r2SCAN meta-GGA predicts that monoclinic KSbB2O6 (Cc, no. 9) has a shear modulus G of 34 GPa and an E of 87 GPa.